Simulation summary

RPBE//r²SCAN+rVV10 predicts that the reaction N-H* + N-GaMe2* → (N)2GaMe* + CH4 (later ligand exchange; following N-H* + GaMe3 → N-GaMe2* + CH4; the grafted Ga is bonded to one N and one NH2 of the surface) on GaN(101̄0) passivated with NH₂ on Ga and H on N, one on each top-layer atom (0.99 nm² surface cell) (remark: r2SCAN+rVV10 missed its lab check on barriers; a lower path may exist; other bonds change too) has an Eb,rev referenced to the adsorbed products of 1.63 eV.

rev-vdW-DF2//r²SCAN+rVV10 predicts that the etch step (*CH2)SiF2(CH3) + HF(g) + NH3(g) → *CH3 + NH3(g) + SiF3(CH3)(g) (HF breaking the last Si-C back bond, with NH3 as the proton's relay) on (101)-oriented α-cristobalite SiO₂ with 4.9 single surface silanol groups per square nanometer (1.63 nm² surface cell) (remark: r2SCAN+rVV10 missed its lab check on barriers; a higher saddle may lie on the way; the saddle covers only a later part of the step; the saddle covers only part of the step) has a reverse activation barrier with respect to the adsorbed final state of 2.09 eV.

HSE gives the •Ga≡N3 defect near the interface of SiO₂ on polar-face GaN (0.7 Å into the GaN from interface 1, the Ga face, (0001), of GaN against SiO2, total charge 0, reaction: Ga• + H2 → Ga-H + H) (remark: one path at one site in one model; the released atom ends up bonded, not free; more than one step, with one saddle converged; not checked against measurements) a backward barrier of 0.58 eV.

HISS gives a Si dangling bond (backed by three Si) near the interface of SiO2 on Si(001) (0.7 Å into the Si from interface 2, total charge +1, reaction: Si-H + H in a bond of the channel → bare Si + H2) (remark: one path at one site in one model; an end point may not be fully relaxed; the same calculation in HSE06 missed its lab check) a backward barrier of 0.33 eV.

r²SCAN gives regular O atom near the a-HfO₂/a-InGa₃Zn₂O₈ interface (0.7 Å into the amorphous InGa3Zn2O8 from interface 2, total charge +1, reaction: O-H → H on another O, sought towards the channel's middle) (remark: one path at one site in one model; an end point may not be fully relaxed; the path dips below its end; the products have a lower arrangement; not checked against measurements) a backward barrier of 0.08 eV and an EFS − EIS of 0.05 eV.

HSE06-D3(BJ)//r²SCAN+rVV10 with a ωB97M-V cluster correction gives the reaction Ge2H6(g) + Cl* → GeH3* + GeH3Cl(g) (exchange with a surface group; the two bonds swap partners) at a surface Si atom that is rebonded to a step on Si(001)-(2×1):Cl with rebonded SB steps (4.73 nm² surface cell) (remark: not checked against measurements; other bonds change too; the product isn't quite the equation's) an Eb,rev referenced to the adsorbed products of 0.91 eV.

rev-vdW-DF2//r²SCAN+rVV10 predicts that the etch step (*NH)(*O)SiF2 + HCl(g) → (*O)SiClF2···*NH2 (HCl adding across the Si-N back bond; once the site has reacted with 1 HF) on amorphous Si₂N₂O with surface concentrations [NH₂] = 1.7 nm⁻², [OH] = 3.4 nm⁻² and [NH] = 3.4 nm⁻² (on the Si atom with Si–F (1.58, 1.60 Å), Si–O (1.62 Å) and Si–N (1.68 Å) bonds in the starting structure, 1.18 nm² per cell) (remark: r2SCAN+rVV10 missed its lab check on barriers; a higher saddle may lie on the way; a lower path may exist; its edge-sharing tetrahedra may be unusually reactive; one patch of a glass that a learned potential made; one site of one small amorphous model; other bonds change too; the saddle covers only a later part of the step; the saddle covers only part of the step; the surface is metastable, as it has a lower form) has a backward barrier of 0.20 eV.

HISS predicts that missing O atom near the interface of amorphous Al₂O₃ with amorphous InGaZnO₄ (1.4 Å into the amorphous Al2O3 from interface 2, total charge +1, reaction: H in the O vacancy → the vacancy + H on a nearby anion) (remark: one path at one site in one model; may include a change elsewhere in the stack; more than one step, with one saddle converged; the products have a lower arrangement; not checked against measurements) has a backward barrier of 1.19 eV.

ωB97M-V//r²SCAN+rVV10 predicts that the etch step *ZrF5 + *O + HF(g) + H2O(g) → *ZrF5-F + *O-H + H2O(g) (HF splitting its H-F bond over ZrF5 and O, with H2O as the proton's relay) on fluorinated monoclinic ZrO2(-111), with 18.0 F per nm² (1.33 nm² cell) (remark: not checked against measurements; a barrierless path may exist; a higher saddle may lie on the way; other bonds change too; the product is barely a minimum; the product isn't quite the equation's; the saddle covers only a later part of the step; the saddle covers only part of the step; the saddle may be that of another motion; the surface is metastable, as it has a lower form) has a reverse barrier height referenced to the adsorbed products of 0.07 eV.

RPBE gives a Si dangling bond bonded to three C atoms near the interface between nitrided SiO₂ and the polar faces of 4H-SiC (0.7 Å into the 4H-SiC from interface 1, the Si face, (0001), of 4H-SiC against nitrided SiO2, total charge 0, reaction: Si• + HF → Si-F + H) (remark: one path at one site in one model; the products have a lower arrangement; not checked against measurements) a backward barrier of 0.83 eV.

rev-vdW-DF2//r²SCAN+rVV10 predicts that the reaction Sb (second layer) + Si (top layer) → Sb (top layer) + Si (second layer) (direct exchange between the top two layers; the two bonded atoms swap places directly, with no adatom or vacancy to help) on adsorbate-free Si(001)-(2×1) strained biaxially by +1.5% in the surface plane (2.44 nm² surface cell) (remark: not checked against measurements; a bare dimer is flat rather than buckled in some state; a structure isn't fully relaxed; its electronic state is in doubt; on this stretched face a flat dimer may be lower) has a backward barrier from an intermediate of 1.76 eV.

HSE gives near-interface Si dangling bond (back bonds: 2 N, 1 O) in Si₂N₂O on Si(001) (3.5 Å into the amorphous Si2N2O from interface 1, total charge +1, reaction: among the atoms of Si-H + H on an anion, a step that breaks O-H and forms H-H) (remark: one path at one site in one model; a more direct path may be much lower; the H2 is bound to the site; the end is hardly a minimum; not checked against measurements) a backward barrier of 0.00 eV.

HISS gives Si dangling bond back-bonded to one Ge, one O and one Si near the interface of HfO₂/SiO₂ on Si₀.₇₅Ge₀.₂₅(001) pseudomorphically strained to Si (0.6 Å into the Si0.75Ge0.25 from interface 1, the upper (001) face of Si0.75Ge0.25 against SiO2, total charge 0, reaction: Si-H + NH3 → Si-NH2 + H2) (remark: one path at one site in one model; an end point may not be fully relaxed; more than one step, with one saddle converged; the path dips below its end; the products have a lower arrangement; not checked against measurements) a backward barrier of 1.17 eV.

r²SCAN gives an O vacancy near the interface of a HfO₂ and SiO₂ bilayer on Si(001), HfO₂ outermost (0.8 Å into the amorphous SiO2 from interface 3, the second interface of SiO2 with HfO2, total charge +1, reaction: H in the O vacancy → the vacancy + H on a nearby anion) (remark: one path at one site in one model; the products have a lower arrangement; not checked against measurements) a backward barrier of 0.31 eV and an EFS − EIS of 1.66 eV.

r²SCAN+rVV10 predicts that a regular Si-O bond near the interface of amorphous HfO2 on amorphous SiO2 (1.3 Å into the amorphous SiO2 from interface 1, total charge 0, reaction: Si-O + HF → Si-F + H-O) (remark: one path at one site in one model; an end point may not be fully relaxed; more than one step, with one saddle converged; not checked against measurements) has a backward barrier of 0.12 eV.

HSE06-D3(BJ)//r²SCAN+rVV10 predicts that the etch step *HfF4 + HF(g) → *HfF4-F + H (on 1 O) (HF splitting its H-F bond) on non-crystalline HfO₂ with 6.7 F atoms per square nanometre (seven-coordinate hafnium site, initial bond distances 1.96, 2.03, 2.03 Å to oxygen and 2.16, 2.18, 2.25, 2.43 Å to fluorine, 1.19 nm² cell) (remark: not checked against measurements; a barrierless path may exist; a higher saddle may lie on the way; one patch of a glass that a learned potential made; one site of one small amorphous model; other bonds change too; the product isn't quite the equation's; the saddle covers only a later part of the step; the saddle covers only part of the step; the surface is metastable, as it has a lower form) has a barrier height for the reverse reaction of 0.09 eV.

RPBE gives a Ga dangling bond (backed by two As and one O) near the interface of Al2O3 on cation-terminated In0.5Ga0.5As(001) (0.5 Å into the In0.5Ga0.5As from interface 2, the lower cation-terminated (001) face of In0.5Ga0.5As against Al2O3, total charge 0, reaction: Ga-H + H′2 → Ga-H′ + HH′) (remark: one path at one site in one model; not checked against measurements) a backward barrier of 0.63 eV.

RPBE predicts that an As dangling bond (backed by two Ga and one Al) near the interface of Al2O3 on As-terminated GaAs(001) (1.0 Å into the GaAs from interface 2, the lower As-terminated (001) face of GaAs against Al2O3, total charge 0, reaction: As• + H2O → As-OH + H) (remark: one path at one site in one model; the released atom ends up bonded, not free; an end point may not be fully relaxed; more than one step, with one saddle converged; the products have a lower arrangement; not checked against measurements) has a backward barrier of 0.00 eV.

HISS gives regular O atom near the a-HfO₂/a-In₂O₃ interface (1.0 Å into the amorphous HfO2 from interface 1, total charge +1, reaction: O-H → H on another O, sought towards the channel's middle) (remark: one path at one site in one model; not checked against measurements) a backward barrier of 0.69 eV.

HISS gives missing O atom near the interface of amorphous SiO₂ with amorphous InGaZnO₄ (0.3 Å into the amorphous SiO2 from interface 1, total charge +2, reaction: H in the O vacancy + H on a nearby anion → the vacancy + H2) (remark: one path at one site in one model; the H2 is bound to the site; the end is hardly a minimum; not checked against measurements) a backward barrier of 0.02 eV and an EFS − EIS of 2.03 eV.

r²SCAN+rVV10 predicts that the reaction O-H* + O-MoCl4* → (O)2MoCl3* + HCl (later ligand exchange; following O-H* + MoCl5 → O-MoCl4* + HCl; the grafted Mo is bonded to one O of the surface) on hydroxylated (0001) surface of α-Al₂O₃ with a bridging OH density of 15.3 nm⁻² (1.37 nm² surface cell) (remark: this method missed its lab check on barriers; other bonds change too) has an Eb,rev referenced to the adsorbed products of 1.10 eV.

RPBE//r²SCAN+rVV10 gives the reaction Ge2H6(g) → GeH3* + GeH3* (dissociative adsorption) at two bonded surface atoms (bare Ge and bare Ge) on hydrogen-passivated germanium (110) surface outside the reaction site (1.36 nm² surface cell) (remark: r2SCAN+rVV10 missed its lab check on barriers; other bonds change too; the product isn't quite the equation's) a reverse activation barrier Ea(rev) of 0.56 eV.

ωB97M-V//r²SCAN+rVV10 gives the reaction GaCH3(g) + H* → GaH(CH3)* (insertion in a surface bond) at a surface Al atom on H-covered AlN(0001) surface (three out of four top-layer atoms carry H, 1.00 nm² simulation cell) (remark: not checked against measurements; other bonds change too; the saddle may be that of another motion) a reverse activation barrier Ea(rev) of 1.53 eV.

r²SCAN predicts that a Si DB (Si_3 back-bonded) near SiO₂/Si₀.₇₅Ge₀.₂₅(001), with Si₀.₇₅Ge₀.₂₅ strained to Si (0.8 Å into the Si0.75Ge0.25 from interface 2, total charge 0, reaction: Si• + H2 → Si-H + H) (remark: one path at one site in one model; the released atom ends up bonded, not free; an end point may not be fully relaxed; the path dips below its end; the same calculation in HSE06 missed its lab check) has a backward barrier of 0.87 eV and an EFS − EIS of 0.21 eV.